| Crystal | Space group | System | Method | Surface energy [J/m2] |
|---|---|---|---|---|
| TaNi2TeSe | Pnma | (001) surface, no spin | r2SCAN+rVV10 | 0.19 |